DFT results

crystal, symmetry, functional, result
Zr4NbFe5, "P4/mmm, #123", r2SCAN meta-GGA, number of electrons in occupied 4d states per Zr atom 3.2; occupied Zr 4d band center relative to the Fermi level -2.19 eV; number of electrons in occupied 4d states per Nb atom 4.3; occupied Nb 4d band center relative to the Fermi level -2.53 eV; number of electrons in occupied 3d states per Fe atom 6.9; occupied Fe 3d band center relative to the Fermi level -1.74 eV
Mg14ZnAl, P4/mmm, r2SCAN meta-GGA, 3d-projected local density of states at the Fermi level per eV per zinc atom 0.004; 3p-projected local density of states at the Fermi level per eV per aluminum atom 0.51
PZT 60/40, "Cmm2, #35", r2SCAN meta-GGA, m*_DOS (electrons) 2.0 mₑ; CB effective density of states at 300 K 7.3e+19 cm⁻³; E_CB2 − E_CB1 0.21 eV; effective mass of holes 0.62 mₑ; mdh* 1.1 mₑ; effective density of states in the valence band at 300 K 2.8e+19 cm⁻³
K2Ti8O17, "C2/m, #12", r2SCAN shifted to the HSE06 gap, direct-transition absorption onset at α = 1 × 10⁴ cm⁻¹ 4.58 eV; computed absorption onset energy minus bandgap 0.07 eV; direct-transition absorption onset at α = 10 × 10⁴ cm⁻¹ 4.87 eV; α_direct at λ = 589 nm 0.00 per μm; theoretical maximum power conversion efficiency of a 0.5 μm thick solar cell from direct absorption 0.0 %